HSE06+D3(BJ) predicts that C10H10Br2N2 (space group #2) has a calculated smallest direct gap of 2.267 eV and a hole mass (harmonic mean over directions) of 3.783 m_e. r²SCAN gives Sn2MnZr6 (space group #189) (at 4 GPa) a calculated band gap of 0.0 eV. r²SCAN gives Cu6AgNi (space group #10) (at 5 GPa) a lattice constant a of 4.379 Å, a lattice constant b of 2.587 Å, a lattice constant c of 8.439 Å, a density of 9.700 g/cm³, a mean distance to the nearest neighbour of 2.481 Å and a shortest distance from Cu to its first shell of neighbours of 2.436 Å. GGA-PBEsol predicts that Al3B5N5As3 (space group #156) has a volume of 11 Å³ per atom. GGA-PBEsol gives SrCsP (space group #129) (with the lattice vectors of CsCaP) a shear modulus (Hill average) of 11.29 GPa, a Young's modulus (Hill average) of 30.17 GPa, an elastic constant C11 of 48.96 GPa, an elastic constant C12 of 18.89 GPa and an elastic constant C13 of 22.52 GPa. HSE06 predicts that GaIn3P2As2 (space group #35) has a lattice constant a of 8.318 Å, a lattice constant b of 8.346 Å, a lattice constant c of 5.896 Å, a density of 5.079 g/cm³ and a mean distance to the nearest neighbour of 2.486 Å. GGA-PBEsol predicts that BaSrZr2O6 (space group P4/mmm) has an electron effective mass of 0.49 electron masses. r²SCAN gives CuAg2Co (space group #123) a magnetic moment of 0.5 μB per atom. PET-OMat-S (machine-learned potential) gives IrLaC2 (space group #76) a formation energy of -0.3 eV per atom. BEEF-vdW gives C3ClBrTe3 (space group #14) (at 4 GPa) a volume of 23 Å³ per atom. MS1 gives WHfN2 (space group #174) ((10-10) biaxial strain, ε = -1.6%) a density of states within about 0.4 eV of the Fermi level of 0.151 states/eV per atom. LDA gives BaKP (space group #216) a bulk modulus of 33 GPa. HSE06+D3 predicts that C7H5As (space group #7) has a mean distance from the As site to its 2 nearest neighbours of 1.840 Å. GGA-PBEsol predicts that PtPdV6 (space group #200) has a volume of 13 Å³ per atom. r2SCAN+D3(BJ) gives C6H9N3O2 (space group P21) an electron effective mass of 3.73 electron masses. HSE06 predicts that PbTiScN (space group #164) (with the lattice vectors of ScTiSnN) has a density of states within about 0.2 eV of the Fermi level of 0.348 states/eV per atom. r2SCAN0 gives corundum-type Ta2Mg4O9 ((11-20) biaxial strain, ε = +3%) a calculated smallest direct gap of 7.014 eV. PET-OMat-S (machine-learned potential) gives YSi2 (space group I41/amd) (on the lattice of USi2) a lowest optical phonon at the zone centre (negative if imaginary) of 120.9 cm⁻¹. MVS predicts that Mn2CoMg (space group F-43m) (on the lattice of Mn2CoAl) has a magnetic moment of 1.8 μB per atom. EAM (force field) gives AuPt5 (space group #189) (with the lattice vectors of Pt5Cu) a bulk modulus of 326 GPa. SOGGA gives NiGaSe2 (space group Pmn21) (remark: doubtful: it includes the strain energy of another functional's geometry) an energy relative to the I-42d order of 19.41 meV/atom. r2SCAN+D3(BJ) gives C5H3I2N (space group #42) a bulk modulus of 10 GPa. WC predicts that Ga3AlNBi3 (space group #25) (remark: doubtful: it includes the strain energy of another functional's geometry) has a formation energy of 0.1 eV per atom. GGA-PBEsol predicts that Y2Mn3CoSi4 (space group P-4m2) has a magnetic moment of 0.5 μB per atom.